Relaxed structures from a DFT study of the ligand transfer F* + Al(CH3)3 → CH3* + AlF(CH3)2, which hands CH3 to a top Al atom (originally bonded to 3 O and 3 F; already with 1 CH3 in place of as many F) on fluorinated α-Al2O3(0001), with 15.3 F per nm²

They can include metastable forms and reference structures, such as a clean host or a free molecule. Learned potentials proposed many of the starting structures, and made any amorphous part.

A slab (Al43C4F41H12O42), relaxed in r2SCAN+rVV10 with the first 28 atoms held:
142
Lattice="12.5758 0 0 -6.2879 10.891 0 0 0 22.5" pbc="T T F"
F 10.91 0.639 6
F 1.387 1.123 6
F 3.873 1.349 6
F 6.419 2.195 6
F 9.472 2.679 6
F -0.618 2.905 6
F 1.928 3.751 6
F 4.981 4.235 6
F 7.466 4.461 6
F -2.563 5.307 6
F 0.489 5.791 6
F 2.975 6.017 6
F 5.521 6.863 6
F -4.002 7.347 6
F -1.516 7.573 6
F 1.03 8.419 6
F 4.082 8.903 6
F 6.568 9.129 6
F -3.462 9.975 6
F -0.409 10.459 6
F 2.077 10.684 6
Al 5.391 1.038 6.824
Al 0.899 2.593 6.824
Al 8.984 4.149 6.824
Al 4.492 5.705 6.824
Al 0.001 7.261 6.824
Al -4.491 8.817 6.824
Al 3.594 10.373 6.824
Al 2.694 0.519 7.153
Al 10.782 2.072 7.156
Al 6.289 3.63 7.152
Al 1.797 5.186 7.152
Al -2.695 6.743 7.15
Al 5.391 8.3 7.153
Al 0.899 9.854 7.152
O 4.281 0.077 8.062
O 6.779 0.557 8.064
O 9.606 0.923 8.066
O -0.212 1.631 8.075
O 2.284 2.112 8.068
O 5.113 2.481 8.064
O 7.875 3.187 8.066
O 10.373 3.665 8.068
O 0.619 4.034 8.069
O 3.379 4.743 8.066
O 5.879 5.223 8.065
O 8.707 5.591 8.062
O -1.109 6.301 8.062
O 1.389 6.779 8.065
O 4.214 7.147 8.065
O 6.974 7.855 8.063
O -3.103 8.335 8.062
O -0.276 8.703 8.064
O 2.483 9.411 8.065
O 4.98 9.894 8.072
O -4.768 10.263 8.068
Al 8.089 1.555 8.88
Al 3.592 3.11 8.879
Al -0.901 4.672 8.877
Al 7.191 6.222 8.875
Al 2.695 7.781 8.878
Al -1.797 9.335 8.876
Al -6.286 10.888 8.904
Al 5.39 1.036 9.421
Al 0.891 2.594 9.431
Al 8.987 4.139 9.431
Al 4.492 5.704 9.422
Al 0.001 7.263 9.422
Al -4.493 8.822 9.423
Al 3.594 10.376 9.428
O 8.357 0.111 10.236
O 3.868 1.668 10.236
O 6.692 2.042 10.236
O 2.201 3.594 10.249
O 4.701 4.073 10.239
O 7.464 4.781 10.237
O -2.286 5.159 10.229
O 0.213 5.628 10.234
O 2.976 6.336 10.245
O 5.796 6.708 10.237
O 8.295 7.188 10.238
O -1.519 7.892 10.237
O 1.308 8.262 10.238
O 3.805 8.734 10.241
O 6.564 9.458 10.231
O -3.174 9.816 10.225
O -0.681 10.295 10.235
O 11.183 0.487 10.26
O 1.105 0.974 10.264
O 9.2 2.51 10.25
O -0.619 3.218 10.272
Al 5.402 8.307 11.133
Al 2.699 0.506 11.151
Al 10.798 2.05 11.221
Al 6.285 3.634 11.157
Al 1.795 5.191 11.158
Al -2.699 6.749 11.156
Al 0.898 9.855 11.157
Al -0.023 0.048 11.531
Al 8.068 1.562 11.465
Al 3.593 3.11 11.473
Al -0.91 4.681 11.464
Al 7.186 6.224 11.47
Al 2.693 7.783 11.474
Al -1.791 9.333 11.47
F 7.04 0.402 12.3
F 9.554 1.228 12.324
F 2.586 1.94 12.317
F 5.106 2.801 12.308
F 7.589 3.029 12.307
F -1.986 3.56 12.29
F 0.602 4.39 12.321
F 3.098 4.575 12.317
F 6.146 5.073 12.291
F 8.698 5.914 12.307
F -1.388 6.149 12.301
F 1.659 6.629 12.296
F 4.207 7.463 12.338
F 6.694 7.691 12.305
F -2.829 8.186 12.303
F -0.277 9.016 12.304
F 2.214 9.254 12.306
F 5.232 9.707 12.277
F -4.737 10.506 12.26
F -2.267 10.804 12.299
C -0.392 1.506 12.886
H 0.389 2.256 12.955
H -0.054 0.691 13.546
H 11.338 1.849 13.475
H 1.954 8.047 14.746
H 5.176 4.982 14.765
H 6.616 6.005 14.834
H 6.248 9.308 14.773
H 4.625 10.025 14.841
H 2.154 6.297 14.899
Al 4.469 7.454 15.084
C 5.605 5.872 15.23
C 2.53 7.262 15.243
C 5.265 9.236 15.246
H 5.725 5.636 16.296
H 2.274 7.333 16.309
H 5.412 9.466 16.309

A slab (Al42C2F40H6O42), relaxed in r2SCAN+rVV10 with the first 28 atoms held:
132
Lattice="12.5758 0 0 -6.2879 10.891 0 0 0 22.5" pbc="T T F"
F 10.91 0.639 6
F 1.387 1.123 6
F 3.873 1.349 6
F 6.419 2.195 6
F 9.472 2.679 6
F -0.618 2.905 6
F 1.928 3.751 6
F 4.981 4.235 6
F 7.466 4.461 6
F -2.563 5.307 6
F 0.489 5.791 6
F 2.975 6.017 6
F 5.521 6.863 6
F -4.002 7.347 6
F -1.516 7.573 6
F 1.03 8.419 6
F 4.082 8.903 6
F 6.568 9.129 6
F -3.462 9.975 6
F -0.409 10.459 6
F 2.077 10.684 6
Al 5.391 1.038 6.824
Al 0.899 2.593 6.824
Al 8.984 4.149 6.824
Al 4.492 5.705 6.824
Al 0.001 7.261 6.824
Al -4.491 8.817 6.824
Al 3.594 10.373 6.824
Al 10.805 2.056 7.147
Al 6.277 3.637 7.146
Al 1.807 5.188 7.143
Al -2.699 6.747 7.149
Al 0.892 9.844 7.148
Al 2.674 0.509 7.165
Al 5.399 8.321 7.172
O 9.578 0.938 8.049
O 2.312 2.137 8.036
O 0.638 4.053 8.04
O 6.989 7.825 8.028
O 4.28 0.071 8.078
O 6.766 0.541 8.063
O -0.211 1.633 8.086
O 5.115 2.478 8.063
O 7.868 3.19 8.07
O 10.366 3.654 8.091
O 3.388 4.754 8.063
O 5.882 5.218 8.067
O 8.709 5.579 8.076
O -1.117 6.297 8.07
O 1.385 6.783 8.072
O 4.216 7.153 8.073
O -3.093 8.32 8.067
O -0.283 8.7 8.077
O 2.465 9.418 8.08
O 4.964 9.908 8.089
O -4.76 10.251 8.08
Al 8.057 1.543 8.799
Al -0.867 4.676 8.849
Al 3.606 3.127 8.88
Al 7.173 6.236 8.879
Al 2.698 7.78 8.889
Al -1.812 9.324 8.893
Al -6.26 10.869 9.133
Al 5.324 1.021 9.428
Al 0.975 2.569 9.372
Al 8.957 4.177 9.412
Al 4.499 5.725 9.43
Al 0.003 7.263 9.437
Al -4.499 8.806 9.418
Al 3.597 10.356 9.412
O 11.097 0.492 10.243
O 1.136 1.024 10.211
O 6.635 2.058 10.215
O -0.55 3.267 10.153
O 2.214 3.615 10.228
O 4.695 4.084 10.243
O 2.975 6.341 10.246
O 5.809 6.706 10.245
O 8.321 7.155 10.237
O 6.578 9.363 10.164
O 8.354 0.125 10.288
O 3.842 1.669 10.25
O 9.154 2.489 10.273
O 7.454 4.763 10.253
O -2.293 5.09 10.289
O 0.205 5.632 10.26
O -1.511 7.874 10.273
O 1.309 8.257 10.261
O 3.8 8.755 10.263
O -3.187 9.796 10.256
O -0.675 10.302 10.27
Al 10.847 2.104 10.717
Al 2.533 0.481 11.184
Al 6.244 3.674 11.161
Al 1.807 5.184 11.156
Al -2.695 6.722 11.186
Al 5.447 8.428 11.162
Al 0.897 9.816 11.187
Al 7.917 1.572 11.352
Al 3.566 3.071 11.472
Al -0.893 4.609 11.47
Al 7.172 6.248 11.467
Al 2.739 7.768 11.487
Al -1.824 9.354 11.491
F -1.789 3.118 12.195
F 2.525 1.946 12.331
F 5.106 2.801 12.307
F 7.622 2.983 12.31
F 0.611 4.314 12.305
F 3.1 4.552 12.313
F 6.169 5.072 12.328
F 8.678 5.901 12.322
F 1.69 6.611 12.319
F 4.255 7.487 12.308
F 6.73 7.715 12.307
F -2.795 8.149 12.343
F -0.297 9.056 12.344
F 2.21 9.225 12.337
F -2.321 10.816 12.311
F 7.161 0.411 12.384
F -1.428 6.008 12.372
F 5.281 9.746 12.431
F -4.751 10.47 12.41
H 0.079 2.053 13.397
Al 6.5 10.361 13.61
C -0.278 1.291 14.092
H 11.227 1.454 14.249
H -4.735 8.487 14.718
H 0.2 1.525 15.05
H 6.13 8.261 15.023
C 6.914 9.02 14.95
H 7.031 9.457 15.945
